Calculated properties

crystal & system & method & remark & lowest charge state that is stable [e] \\
\hline
polar orthorhombic ZrO$_2$ & W substitutional on Zr & HSE06 & a charge may not be stable; the carriers may be the host's own; a further charge may be stable & -4 \\
2H-WSe$_2$ & Er substitutional on W & r²SCAN+rVV10 with HSE06 band edges & a charge may not be stable; this method missed its lab check & -3 \\